DFT results

Formula & Space group & Functional & Remark & Alloy formation enthalpy from the C2/m parent compounds HPbSeBr and HPbSeCl [meV atom⁻¹] \\
\hline
BrClH2Pb2Se2 & #8 & HSE & doubtful: it includes the strain energy of another functional's geometry & -0.517 \\